NaLiTaVO6 [R3], biaxially strained by +2.4% in the (11-20) plane by LDA -> V/N 11 Å3/atom
AgCuIn4 [I422] by r²SCAN -> lattice constant a 6.834 Å, unit-cell edge length c 5.380 Å, ρ_calc 8.335 g/cm3, average distance from each atom to its closest neighbor 2.833 Å, shortest center-to-vertex distance in the Cu coordination polyhedron 2.690 Å, maximum first-shell Cu–neighbour separation r_max 2.905 Å